Simulation summary

| Compound | Symmetry | System | Method | Remark | Result |
|---|---|---|---|---|---|
| Y4CSeS2 | P2/m | P substituting for Se, 25% P | BLYP | - | density of states within about 0.4 eV of the Fermi level 0.288 states/eV per atom |
| Ag9In2Bi | P4/mmm | neutral In vacancy, 24-atom cell | HSE06 | - | density of states within about 0.4 eV of the Fermi level 0.262 states/eV per atom |
| ordered SrNa2Se1.5S0.5 | Cm | - | PBEsol | - | computed band gap 2.43 eV |
| TaSnSe4 | C2/m | isolated sheet, 3 layers | r2SCAN | - | density of states within about 0.2 eV of the Fermi level 0.401 states/eV per atom |
| CaMgGa2 | P4/mmm | silver substitutional on magnesium, 1 in 8 | HSE06 | - | substitution energy 0.43 eV |
| InSb2Se | P-1 | (010) surface, 14.0 Å film | HSE06 | - | computed band gap 1.22 eV |
| VWMoGe6 | Fmm2 | (100) surface, 9.3 Å film | r2SCAN+rVV10 | doubtful: it includes the strain energy of another functional's geometry | surface energy 1.95 J/m2 |
| CaBi2O4 | Fdd2 | - | HSE12s | - | computed smallest direct gap 2.220 eV; hole mass (harmonic mean over directions) 0.578 m_e |
| α-TcCl3 | - | ruthenium substitutional on technetium, 1 in 6 | r2SCAN+D3(BJ) | doubtful: the cells may be in different spin or electronic states, so their differences needn't come from the stated change | substitution energy 0.93 eV |
| Y2Pd6Sb3 | P31m | Sn substituting for Sb, 1 in 9 | HSE06 | doubtful: it includes the strain energy of another functional's geometry | substitution energy 0.22 eV |
| SrPtNiGa2 | P4/nmm | - | PBEsol | - | density of states within about 0.4 eV of the Fermi level 0.518 states/eV per atom |
| Pd2AgSn8 | C2/m | - | PBEsol | - | volume 23.5 Å³/atom |
| MgRhCo2C | P4/mmm | neutral carbon-on-cobalt antisite defect, 30-atom cell | HSE06 | doubtful: the run may have ended in a false, metastable or unconverged electronic or spin state | density of states within about 0.4 eV of the Fermi level 0.236 states/eV per atom; spin polarisation near the Fermi level -1.73 %; net spin moment of the cell 16.9 μB; largest spin moment on one atom 1.804 μB |
| MnFePt4Ga2 | P4/mmm | aluminum substitutional on iron, 1 in 4 | r2SCAN | doubtful | density of states within about 0.4 eV of the Fermi level 0.352 states/eV per atom; net spin moment of the cell 28.49 μB |
| MgIrZn2 | Fmmm | - | LDA | - | density of states within about 0.4 eV of the Fermi level 0.346 states/eV per atom |
| TaCo2In | Fm-3m | (110) surface, 4.3 Å film | PBEsol+SOC | - | density of states within about 0.2 eV of the Fermi level 1.139 states/eV per atom; largest spin moment on one atom 0.073 μB; largest orbital moment on one atom, in size 0.006 μB |
| KAuBr3 | C2/m | - | PET-OMat-S+D3(BJ) (machine-learned potential) | without LO-TO splitting | top optical phonon 235 cm-1 |
| Mg14CuAl | P-6m2 | neutral magnesium vacancy (next to 2 Cu and 10 Mg), 48-atom cell, from the pure elements | SG4 | doubtful: it includes the strain energy of another functional's geometry | defect formation energy 0.81 eV |
| Ag4Zn | C2/m | cadmium substitutional on silver, 1 in 24 | WC | - | density of states within about 0.4 eV of the Fermi level 0.271 states/eV per atom |
| Zn2Sn2PBiSb2 | C2 | - | PBEsol | - | volume 29.2 Å³/atom |
| TiNb4Mo5 | P4/mmm | - | r2SCAN+SOC | - | density of states within about 0.2 eV of the Fermi level 0.831 states/eV per atom |
| Ba2Ag | P31m | palladium substitutional on silver (site 1 of 2), 1 in 9 | PBEsol | - | substitution energy -0.78 eV |
| PtN2 | Pa-3 | V substituting for Pt, 1 in 8 | PET-OMat-S (machine-learned potential) | - | substitution energy -1.32 eV |
| ordered YSc1.5In0.5N3 | Pmmm | - | DD-RSH-CAM | - | computed widest gap near the Fermi level 1.605 eV; computed gap between filled and empty levels 1.605 eV |